Computed values

Formula	Symmetry	System	Theory	Remark	Conduction-band effective mass [m₀]	experiment
Bi2ScAlO6	P4/mmm	-	GGA-PBE	-	0.17	-
hafnium tin oxide (HfSnO₄)	No. 51	-4.5% equibiaxial strain in (100)	GGA-PBEsol	-	0.80	-
indium gallium aluminum oxide (In₂GaAlO₆)	No. 8	-1.2% equibiaxial strain in (100)	GGA-PBEsol	-	0.23	-
barium lead zirconium oxide (BaPbZr₂O₆)	No. 38	-	SCAN	doubtful	1.03	-
SiZr₂TiO₈	No. 115	-	GGA-PBE	-	0.45	-
lanthanum yttrium scandium oxide (LaYSc₂O₆)	No. 123	-	GGA-PBEsol	-	0.58	-
HfZrGe₂O₈	No. 89	-	GGA-PBEsol	-	1.23	-
rubidium hexafluoroarsenate(V)	No. 148	-	GGA-PBE	-	0.86	-
Al₈Se₅S₃	No. 156	-	LDA	-	0.66	-
TiPt2S2Se4	-	sheet, -1% uniaxial strain along a shortest lattice vector	GFN1-xTB (tight binding)	doubtful	5.66	-
anatase titanium(IV) oxide	No. 141	-1.6% equibiaxial strain in (100)	LDA+U	-	0.60	unstrained TiO2 (anatase, I41/amd): electron mass = 1 m_e (smallest effective mass, slightly oxygen-deficient)
aluminum gallium oxide (Al₃GaO₆)	No. 8	-4.5% equibiaxial strain in (010)	GGA-PBEsol	-	0.36	-